Computed values

At the r²SCAN+rVV10 level, the reaction Al* + F* + C2H6(g) → Al(C2H5)* + HF(g) at a top Al atom (originally bonded to 3 F and 3 O) on surface-fluorinated α-Al2O3(0001), 10.2 F nm⁻² (reconstructed surface, 1.37 nm² cell) (remark: not checked against measurements; a state may be metastable; the starting site has a lower form; the surface has many rebuilt forms, and lower ones may exist) shows a reaction energy for uptake of the ligand of 1.93 eV.

At the r²SCAN+rVV10 level, the reaction Ni* + Cl* + CH4(g) → Ni(CH3)* + HCl(g) at the added Ni atom (originally bonded to 4 Cl) on NiCl2(10-14) with a single extra NiCl2 formula unit (A = 1.44 nm² per surface cell) (remark: not checked against measurements; another spin state is close in energy) shows a reaction energy for uptake of the ligand of 1.75 eV.

At the rev-vdW-DF2//r²SCAN+rVV10 level, the reaction Sn* + NH3(g) → Sn(NH3)* at a top Sn atom (originally bonded to 6 F) on SnF4(001) (A = 1.65 nm² per surface cell) (remark: not checked against measurements) shows a reaction energy for uptake of the ligand of -1.62 eV.

According to r²SCAN+rVV10, the reaction Y(NMe2)2* + F* + Ga(NMe2)3(g) → Y(NMe2)3* + GaF(NMe2)2(g) at a top Y atom (originally bonded to 8 F) on YF3(010) (A = 1.66 nm² per surface cell) (remark: not checked against measurements; a state may be metastable) has a reaction energy for uptake of the ligand of 2.66 eV.

According to HSE06-D3(BJ)//r²SCAN+rVV10, the reaction Sn(acac)2* + F* + Sn(acac)2(g) → Sn(acac)3* + SnF(acac)(g) at a top Sn atom (originally bonded to 5 O and 1 F) on fluorinated (110) face of rutile-phase SnO2 carrying 9.3 fluorine atoms per square nanometer (A = 1.29 nm² per surface cell) (remark: not checked against measurements; a state may be metastable; crowded by its periodic images; sensitive to the slab's thickness) has a reaction energy for uptake of the ligand of 0.57 eV.

According to rev-vdW-DF2//r²SCAN+rVV10, the reaction Zr(OCH3)2* + F* + Si(CH3)3(OCH3)(g) → Zr(OCH3)3* + SiF(CH3)3(g) at a top Zr atom (originally bonded to 6 F) on ZrF4 (β polymorph), (100) surface (A = 1.54 nm² per surface cell) (remark: not checked against measurements; a state may be metastable) has a reaction energy for uptake of the ligand of -0.03 eV.

According to RPBE//r²SCAN+rVV10, the reaction CoBr* + Cl* + HBr(g) → CoBr2* + HCl(g) at a top Co atom (originally bonded to 5 Cl) on CoCl2(10-14) (A = 1.49 nm² per surface cell) (remark: not checked against measurements) has a reaction energy for uptake of the ligand of -0.09 eV.

At the RPBE//r²SCAN+rVV10 level, the reaction HfBr* + F* + HBr(g) → HfBr2* + HF(g) at a top Hf atom (originally bonded to already come out onto the surface, 6.3 Å from its site, and has 6 F) on fluorinated m-HfO2(-111) with 18.3 F/nm² (reconstructed surface, 1.31 nm² cell) (remark: not checked against measurements; the surface has many rebuilt forms, and lower ones may exist; the surface is metastable, as it has a lower form) shows a reaction energy for uptake of the ligand of 0.40 eV.

According to r²SCAN+rVV10, the reaction In* + F* + SiBr4(g) → InBr* + SiFBr3(g) at a top In atom (originally bonded to 6 F) on InF3(01-12) (A = 1.17 nm² per surface cell) (remark: not checked against measurements) has a reaction energy for uptake of the ligand of -1.05 eV.

At the RPBE//r²SCAN+rVV10 level, the reaction Ga* + F* + CH4(g) → Ga(CH3)* + HF(g) at a top Ga atom (originally bonded to 5 F) on amorphous GaF3 (1.39 nm² cell) (remark: not checked against measurements; one site of one small amorphous model) shows a reaction energy for uptake of the ligand of 0.31 eV.

At the rev-vdW-DF2//r²SCAN+rVV10 level, the reaction Hf(OCH3)* + CH3OH(g) → Hf(OCH3)2* + H* (on O) at a top Hf atom (originally bonded to 5 O) on bare amorphous HfO2 (1.19 nm² cell) (remark: not checked against measurements; a state may be metastable; one patch of a glass that a learned potential made) shows a reaction energy for uptake of the ligand of -1.36 eV.

At the r²SCAN+rVV10 level, the reaction Zr(acac)* + F* + Hacac(g) → Zr(acac)2* + HF(g) at a top Zr atom (originally bonded to 6 F) on β-ZrF4(-111) (1.80 nm² cell) (remark: not checked against measurements) shows a reaction energy for uptake of the ligand of 0.01 eV.

According to rev-vdW-DF2//r²SCAN+rVV10, the reaction Ti(HCOO)3* + HCOOH(g) → Ti(HCOO)4* + H* (on O) at a top Ti atom (originally bonded to 5 O) on bare TiO2 anatase (101) (A = 1.55 nm² per surface cell) (remark: not checked against measurements; a state may be metastable; the last uptake includes an O atom's return to its site) has a reaction energy for uptake of the ligand of -1.06 eV.

According to RPBE//r²SCAN+rVV10, the reaction Zn* + F* + HNMe2(g) → Zn(NMe2)* + HF(g) at a top Zn atom (originally bonded to 5 F) on ZnF2(110) (A = 1.65 nm² per surface cell) (remark: not checked against measurements) has a reaction energy for uptake of the ligand of 1.79 eV.

At the ωB97M-V//r²SCAN+rVV10 level, the reaction Ga(acac)2* + F* + Sn(acac)2(g) → Ga(acac)3* + SnF(acac)(g) at a top Ga atom (originally bonded to 3 F and 2 O) on (010) surface of fluorinated β-Ga2O3, 11.6 F atoms/nm² (A = 1.37 nm² per surface cell) (remark: not checked against measurements; a state may be metastable; crowded by its periodic images; the surface is metastable, as it has a lower form) shows a reaction energy for uptake of the ligand of 0.17 eV.

According to RPBE//r²SCAN+rVV10, the reaction Hf* + F* + CF3COOH(g) → Hf(CF3COO)* + HF(g) at a top Hf atom (originally bonded to 6 F) on HfF4(100) (A = 1.52 nm² per surface cell) (remark: not checked against measurements) has a reaction energy for uptake of the ligand of 0.48 eV.

At the HSE06-D3(BJ)//r²SCAN+rVV10 level, the reaction Al* + F* + CH4(g) → Al(CH3)* + HF(g) at a top Al atom (originally bonded to 5 F) on amorphous form of AlF3 (A = 1.39 nm² per surface cell) (remark: not checked against measurements; one site of one small amorphous model) shows a reaction energy for uptake of the ligand of 1.80 eV.

At the ωB97M-V//r²SCAN+rVV10 level, the reaction La* + F* + Ga(NMe2)3(g) → La(NMe2)* + GaF(NMe2)2(g) at a top La atom (originally bonded to 9 F) on LaF3(0001) (A = 1.33 nm² per surface cell) (remark: not checked against measurements) shows a reaction energy for uptake of the ligand of 1.05 eV.

At the rev-vdW-DF2//r²SCAN+rVV10 level, the reaction Ca* + HCOOH(g) → Ca(HCOO)* + H* (on O) at a top Ca atom (originally bonded to 5 O) on bare CaO(100) (1.37 nm² cell) (remark: not checked against measurements) shows a reaction energy for uptake of the ligand of -2.07 eV.

According to rev-vdW-DF2//r²SCAN+rVV10, the reaction Ir(acac)2* + Hacac(g) → Ir(acac)3* + 0.5 H2(g) at the added Ir atom (originally bonded to 3 Ir) on adatom on Ir(111) (A = 1.59 nm² per surface cell) (remark: not checked against measurements; a state may be metastable) has a reaction energy for uptake of the ligand of -0.93 eV.

According to HSE06-D3(BJ)//r²SCAN+rVV10, the reaction ZnCl2* + THF(g) → ZnCl2(THF)* at a top Zn atom (originally bonded to 3 O) on pristine wurtzite ZnO(10-10) (A = 1.34 nm² per surface cell) (remark: not checked against measurements; a state may be metastable) has a reaction energy for uptake of the ligand of -0.93 eV.

At the rev-vdW-DF2//r²SCAN+rVV10 level, the reaction Sc* + F* + Sn(acac)2(g) → Sc(acac)* + SnF(acac)(g) at a top Sc atom (originally bonded to 5 F) on 5-fold site on the ScF3(100) surface (A = 1.62 nm² per surface cell) (remark: not checked against measurements) shows a reaction energy for uptake of the ligand of -0.99 eV.

According to r²SCAN+rVV10, the reaction In(CH3)2* + F* + Al(CH3)3(g) → In(CH3)3* + AlF(CH3)2(g) at a top In atom (originally bonded to 3 O and 3 F) on F-terminated bixbyite In2O3(111) (3.4 F nm⁻²) (A = 1.78 nm² per surface cell) (remark: not checked against measurements; a state may be metastable) has a reaction energy for uptake of the ligand of 0.22 eV.

At the ωB97M-V//r²SCAN+rVV10 level, the reaction Y* + F* + Hacac(g) → Y(acac)* + HF(g) at a top Y atom (originally bonded to 3 O and 3 F) on F-terminated bixbyite Y2O3(111) (3.1 F nm⁻²) (A = 1.94 nm² per surface cell) (remark: not checked against measurements; a state may be metastable) shows a reaction energy for uptake of the ligand of 0.19 eV.

At the r²SCAN+rVV10 level, the reaction Li* + F* + Sn(acac)2(g) → Li(acac)* + SnF(acac)(g) at a top Li atom (originally bonded to 5 F) on LiF(100) (A = 1.18 nm² per surface cell) (remark: not checked against measurements) shows a reaction energy for uptake of the ligand of 0.81 eV.